When Co5NbTi4 (P4/mmm, tetragonal) (P = 12 GPa) is calculated with PBEsol+DMFT, the calculated VBM–CBM gap is 0.00 eV.